{"compound": "Ba2SH2", "space_group": "P-3m1", "method": "r2SCAN+D3(BJ)", "directionally averaged hole effective mass (harmonic mean) [mₑ]": 0.720}
{"compound": "ordered Sn0.5Ge0.25Si0.25O2", "space_group": "Imm2", "method": "PET-MAD-S 1.6 (machine-learned potential)", "bulk modulus B0 [GPa]": 220}
{"compound": "Na2CaHfTe4", "space_group": "P2/m", "system": "6 GPa", "method": "HSE06", "cell length a [Å]": 7.304, "unit-cell edge length b [Å]": 4.140, "length of lattice vector c [Å]": 7.394, "mass density [g/cm³]": 6.057, "average nearest-neighbor distance [Å]": 2.920, "minimum first-shell distance around Hf [Å]": 2.844}
{"compound": "Ba2ZrNbO6", "space_group": "Fm-3m", "system": "4 GPa", "method": "TM", "N(E) within ~0.2 eV of EF [states/eV per atom]": 0.212}
{"compound": "ordered Mg0.6Zn0.4Se", "space_group": "I-4m2", "system": "+3% [110] uniaxial strain, lateral dimensions fixed", "method": "optB88-vdW", "strain energy per atom [meV/atom]": 4.982, "tension-positive uniaxial stress [GPa]": 2.078}
{"compound": "Ta4NbW", "space_group": "C2/m", "system": "(010)-plane biaxial strain: +0.8%", "method": "PBEsol", "N(E) within ~0.2 eV of EF [states/eV per atom]": 1.139, "strain energy per atom [meV/atom]": 1.958, "mean in-plane stress σ∥ (positive = tensile) [GPa]": 2.289}
{"compound": "MgBi4O8", "space_group": "P-1", "system": "+1% biaxial strain in the (001) plane", "method": "HSE06", "volume per atom [A^3/atom]": 15.5}
{"compound": "InPCl6", "space_group": "P312", "method": "r2SCAN+D3(BJ)", "effective mass of electrons [mₑ]": 1.27}